| Compound | Symmetry | System | Theory | Remark | Result |
|---|---|---|---|---|---|
| 4H-SiC | P63mc | Ca on C's site, 4H polytype, hexagonal (h) C site, charge +3, 1 unpaired electron, Ca relaxed off the site, no free-carrier scattering, 1e20 defects/cm³ | PBEsol (partly with r²SCAN force constants) + T-matrix and Boltzmann transport | the same calculation in r2SCAN missed its lab check on dopants that give free carriers; the defect's scattering is probably a little low; leaves out scattering by the defect's spin or reorientation; rough, as its electronic state depends on the k-points | mean phonon-defect scattering rate from the force-constant change alone (2 THz) 1.2 ns⁻¹; mean phonon-defect scattering rate from the force-constant change alone (3 THz) 23 ns⁻¹; mean phonon-defect scattering rate from the force-constant change alone (4 THz) 160 ns⁻¹; mean phonon-defect scattering rate from the force-constant change alone (6 THz) 150 ns⁻¹; mean phonon-defect scattering rate from the force-constant change alone (8 THz) 200 ns⁻¹; mean phonon-defect scattering rate from the force-constant change alone (12 THz) 170 ns⁻¹ |
| zinc-blende BP | - | tungsten at an interstitial site (W_i), neutral, 1e20 defects/cm³ | r²SCAN + T-matrix and Boltzmann transport | this method missed its lab check; rough, as a distortion around the defect is nearly unstable; its structure depends on the supercell's size | mean phonon-defect scattering rate from the force-constant change alone (1.5 THz) 4.1 ns⁻¹; mean phonon-defect scattering rate from the force-constant change alone (2 THz) 21 ns⁻¹; mean phonon-defect scattering rate from the force-constant change alone (3 THz) 680 ns⁻¹; mean phonon-defect scattering rate from the force-constant change alone (4 THz) 250 ns⁻¹; mean phonon-defect scattering rate from the force-constant change alone (6 THz) 220 ns⁻¹; mean phonon-defect scattering rate from the force-constant change alone (8 THz) 200 ns⁻¹ |
| wurtzite GaN | P63mc, No. 186 | antimony atom occupying a gallium lattice site (Sb_Ga), charge +1, 1 unpaired electron, no free-carrier scattering, 1e20 defects/cm³ | PBEsol (partly with r²SCAN force constants) + T-matrix and Boltzmann transport | the same calculation in r2SCAN missed its lab check on dopants that give free carriers; the defect's scattering is probably a little low; leaves out scattering by the defect's spin or reorientation | mean phonon-defect scattering rate from the force-constant change alone (1 THz) 0.87 ns⁻¹; mean phonon-defect scattering rate from the force-constant change alone (1.5 THz) 6.4 ns⁻¹; mean phonon-defect scattering rate from the force-constant change alone (2 THz) 39 ns⁻¹; mean phonon-defect scattering rate from the force-constant change alone (3 THz) 170 ns⁻¹; mean phonon-defect scattering rate from the force-constant change alone (4 THz) 67 ns⁻¹; mean phonon-defect scattering rate from the force-constant change alone (6 THz) 36 ns⁻¹ |
| ZnInGaO4 | R3m, No. 160 | silicon atom occupying a gallium lattice site (Si_Ga), ordered model, charge +1, no free-carrier scattering, 1e20 defects/cm³ | PBEsol (partly with r²SCAN force constants) + T-matrix and Boltzmann transport | the same calculation in r2SCAN missed its lab check on dopants that give free carriers; the defect's scattering is probably a little low; the real, disordered material conducts heat much less well | mean phonon-defect scattering rate from the force-constant change alone (0.5 THz) 0.0026 ns⁻¹ |
| sphalerite ZnTe | - | arsenic atom occupying a zinc lattice site (As_Zn), charge +1, no free-carrier scattering, 1e20 defects/cm³ | r²SCAN + T-matrix and Boltzmann transport | this method missed its lab check on dopants that give free carriers; the defect's scattering is probably a little low | mean phonon-defect scattering rate from the force-constant change alone (0.5 THz) 0.73 ns⁻¹; mean phonon-defect scattering rate from the force-constant change alone (1 THz) 39 ns⁻¹; mean phonon-defect scattering rate from the force-constant change alone (1.5 THz) 63 ns⁻¹; mean phonon-defect scattering rate from the force-constant change alone (2 THz) 33 ns⁻¹ |
| wurtzite ZnO | P63mc, No. 186 | platinum atom occupying a zinc lattice site (Pt_Zn), charge -1, 1 unpaired electron, Pt relaxed off the site, no free-carrier scattering, 1e20 defects/cm³ | HSE06 (partly with r²SCAN force constants) + T-matrix and Boltzmann transport | the same calculation in r2SCAN missed its lab check on dopants that give free carriers; the defect's scattering is probably a little low; leaves out scattering by the defect's spin or reorientation | mean phonon-defect scattering rate from the force-constant change alone (1.5 THz) 19 ns⁻¹; mean phonon-defect scattering rate from the force-constant change alone (2 THz) 67 ns⁻¹; mean phonon-defect scattering rate from the force-constant change alone (3 THz) 76 ns⁻¹; mean phonon-defect scattering rate from the force-constant change alone (4 THz) 71 ns⁻¹ |
| β-Si3N4 | P63/m, No. 176 | carbon at an interstitial site (C_i), charge -2, no free-carrier scattering, 1e20 defects/cm³ | PBEsol (partly with r²SCAN force constants) + T-matrix and Boltzmann transport | the same calculation in r2SCAN missed its lab check on dopants that give free carriers; the defect's scattering is probably a little low; this method makes the pure crystal's conductivity far too high | mean phonon-defect scattering rate from the force-constant change alone (2 THz) 2.2 ns⁻¹; mean phonon-defect scattering rate from the force-constant change alone (3 THz) 19 ns⁻¹; mean phonon-defect scattering rate from the force-constant change alone (4 THz) 33 ns⁻¹; mean phonon-defect scattering rate from the force-constant change alone (6 THz) 110 ns⁻¹; mean phonon-defect scattering rate from the force-constant change alone (8 THz) 140 ns⁻¹; mean phonon-defect scattering rate from the force-constant change alone (12 THz) 140 ns⁻¹ |
| c-In2O3 | - | ruthenium atom occupying an indium lattice site (Ru_In), S6-symmetric In site, charge +2, 3 unpaired electrons, no free-carrier scattering, 1e20 defects/cm³ | HSE06 (partly with r²SCAN force constants) + T-matrix and Boltzmann transport | the same calculation in r2SCAN missed its lab check on dopants that give free carriers; the defect's scattering is probably a little low; leaves out scattering by the defect's spin or reorientation; the change in the bonds probably reaches beyond the atoms calculated | mean phonon-defect scattering rate from the force-constant change alone (0.5 THz) 0.017 ns⁻¹; mean phonon-defect scattering rate from the force-constant change alone (1 THz) 0.25 ns⁻¹; mean phonon-defect scattering rate from the force-constant change alone (1.5 THz) 1.4 ns⁻¹; mean phonon-defect scattering rate from the force-constant change alone (2 THz) 5.4 ns⁻¹; mean phonon-defect scattering rate from the force-constant change alone (3 THz) 48 ns⁻¹; mean phonon-defect scattering rate from the force-constant change alone (4 THz) 78 ns⁻¹ |
| zinc-blende InP | F-43m | interstitial Pt, neutral, 1e20 defects/cm³ | r²SCAN + T-matrix and Boltzmann transport | this method missed its lab check; rough, as an atom is too loosely held to be harmonic | mean phonon-defect scattering rate from the force-constant change alone (0.5 THz) 1.0 ns⁻¹; mean phonon-defect scattering rate from the force-constant change alone (1 THz) 130 ns⁻¹; mean phonon-defect scattering rate from the force-constant change alone (1.5 THz) 91 ns⁻¹; mean phonon-defect scattering rate from the force-constant change alone (2 THz) 72 ns⁻¹; mean phonon-defect scattering rate from the force-constant change alone (3 THz) 62 ns⁻¹ |
| rutile SnO2 | P42/mnm | C on O's site, charge -1, 1 unpaired electron, no free-carrier scattering, 1e20 defects/cm³ | PBEsol (partly with r²SCAN force constants) + T-matrix and Boltzmann transport | the same calculation in r2SCAN missed its lab check on dopants that give free carriers; the defect's scattering is probably a little low; leaves out scattering by the defect's spin or reorientation | mean phonon-defect scattering rate from the force-constant change alone (1.5 THz) 0.36 ns⁻¹; mean phonon-defect scattering rate from the force-constant change alone (2 THz) 1.4 ns⁻¹; mean phonon-defect scattering rate from the force-constant change alone (3 THz) 27 ns⁻¹; mean phonon-defect scattering rate from the force-constant change alone (4 THz) 27 ns⁻¹; mean phonon-defect scattering rate from the force-constant change alone (6 THz) 45 ns⁻¹; mean phonon-defect scattering rate from the force-constant change alone (8 THz) 34 ns⁻¹ |
| cubic GaAs | - | gold at an interstitial site (Au_i), charge +1, no free-carrier scattering, 1e20 defects/cm³ | HSE06 (partly with r²SCAN force constants) + T-matrix and Boltzmann transport | the same calculation in r2SCAN missed its lab check on dopants that give free carriers; the defect's scattering is probably a little low; rough, as an atom is too loosely held to be harmonic | mean phonon-defect scattering rate from the force-constant change alone (0.5 THz) 0.071 ns⁻¹; mean phonon-defect scattering rate from the force-constant change alone (1 THz) 1.7 ns⁻¹; mean phonon-defect scattering rate from the force-constant change alone (1.5 THz) 39 ns⁻¹; mean phonon-defect scattering rate from the force-constant change alone (2 THz) 80 ns⁻¹; mean phonon-defect scattering rate from the force-constant change alone (3 THz) 78 ns⁻¹; mean phonon-defect scattering rate from the force-constant change alone (4 THz) 82 ns⁻¹ |
| beta-Ga2O3 | - | cadmium atom occupying a gallium lattice site (Cd_Ga), octahedral Ga site, charge -1, no free-carrier scattering, 1e20 defects/cm³ | PBEsol (partly with r²SCAN force constants) + T-matrix and Boltzmann transport | the same calculation in r2SCAN missed its lab check on dopants that give free carriers; the defect's scattering is probably a little low; the longest shear waves are probably too slow | mean phonon-defect scattering rate from the force-constant change alone (1 THz) 0.23 ns⁻¹ |